Simulation summary

Crystal	Case	Theory	Remark	Result
single titanium atom substituted into the molybdenum lattice 0.7 Å beneath the (111) face	-	rev-vdW-DF2	this method missed its lab check on pure metals	Ti_Mo defect formation energy with chemical potentials from solid Ti and solid Mo -0.49 eV; ΔE_seg (this site minus the equivalent site at 5.2 Å depth) 0.10 eV
Re substituting for Ni in amorphous Ni55W45	mean over sites	PBEsol on r2SCAN geometries	not checked against measurements; a learned potential made the glass	formation energy of the substitutional atom, bulk Re and Ni references 0.38 eV
W_Ta in ε-TaN(10-11) (N termination, site depth 0.6 Å)	-	r2SCAN+rVV10 on rescaled rev-vdW-DF2 geometries	the same calculation in rev-vdW-DF2 missed its lab check on pure metals	W_Ta defect formation energy with chemical potentials from solid W and solid Ta 1.73 eV; ΔE_seg (this site minus the equivalent site at 3.7 Å depth) -0.66 eV
single scandium atom substituted into the niobium lattice 2.2 Å beneath the (110) face	-	BEEF-vdW on rescaled rev-vdW-DF2 geometries	the same calculation in rev-vdW-DF2 missed its lab check on pure metals	Sc_Nb defect formation energy with chemical potentials from solid Sc and solid Nb 0.64 eV; ΔE_seg (this site minus the equivalent site at 4.6 Å depth) 0.05 eV
substitutional Ir at the Ni site 1.6 Å below the Ni/Si-terminated NiSi(010) surface	axes b < a < c	RPBE on rescaled rev-vdW-DF2 geometries	the same calculation in rev-vdW-DF2 missed its lab check on pure metals	Ir-for-Ni substitutional energy E_subst (reference states: pure solid Ir, pure ferromagnetic solid Ni) -0.43 eV; ΔE_seg (this site minus the equivalent site at 5.0 Å depth) -0.02 eV
substitutional In at the Al site 4.2 Å below the Al/Ru-terminated RuAl(110) surface	-	BEEF-vdW on rescaled rev-vdW-DF2 geometries	the same calculation in rev-vdW-DF2 missed its lab check on pure metals	formation energy of substitutional In at the Al site relative to InH3(g) − 3/2 H2(g) and Al(s) 0.13 eV
La substituting for Mo in amorphous MoN	mean over sites	r²SCAN	not checked against measurements; a learned potential made the glass	formation energy of the substitutional atom, bulk La and Mo references -0.31 eV
Mg substituting for Ti in amorphous Ti47N33O20	mean over sites	RPBE on r2SCAN geometries	not checked against measurements; a learned potential made the glass	formation energy of the substitutional atom, bulk Mg and Ti references 1.43 eV
Hf substituted for one Si atom 2.7 Å below the Si-terminated hexagonal MoSi2(10-11) surface	-	BEEF-vdW on rescaled rev-vdW-DF2 geometries	the same calculation in rev-vdW-DF2 missed its lab check on pure metals	Hf_Si defect formation energy with chemical potentials from solid Hf and solid Si 1.03 eV; ΔE_seg (this site minus the equivalent site at 4.5 Å depth) -0.43 eV
Ag substituting for one Ni atom 4.0 Å beneath the (111) surface of ferromagnetic Ni	-	BEEF-vdW on rescaled rev-vdW-DF2 geometries	the same calculation in rev-vdW-DF2 missed its lab check on pure metals	Ag-for-Ni substitutional energy E_subst (reference states: pure solid Ag, pure ferromagnetic solid Ni) 1.23 eV
single Mg-for-Zr substitution 1.1 Å under the terminating Si plane of ZrSi2(021)	axes c < a < b	BEEF-vdW on rescaled rev-vdW-DF2 geometries	the same calculation in rev-vdW-DF2 missed its lab check on pure metals	Mg_Zr defect formation energy with chemical potentials from solid Mg and solid Zr 2.18 eV; ΔE_seg (this site minus the equivalent site at 4.6 Å depth) -0.90 eV
Pd substituting for one Si atom in the outermost atomic layer of Si-terminated NiSi2(111)	-	r2SCAN+rVV10 on rescaled rev-vdW-DF2 geometries	the same calculation in rev-vdW-DF2 missed its lab check on pure metals	Pd_Si defect formation energy with chemical potentials from solid Pd and solid Si 0.65 eV; ΔE_seg (this site minus the equivalent site at 4.6 Å depth) 1.08 eV